crystal, symmetry, functional, result
La3Y2LuSe3S3, Cm, r²SCAN, average bond length from Y to its 6 closest atoms 2.827 angstrom; average bond length from Lu to its 6 closest atoms 2.774 angstrom
monoclinic Y4In2O9, "Cm, monoclinic", r²SCAN, average bond length from Y to its 6 closest atoms 2.306 angstrom; average bond length from In to its 6 closest atoms 2.250 angstrom
monoclinic yttrium sesquioxide, -, r²SCAN, average bond length from Y to its 6 closest atoms 2.315 angstrom
orthorhombic YSc3As3S, "Amm2, orthorhombic", r²SCAN, average bond length from Y to its 6 closest atoms 2.808 angstrom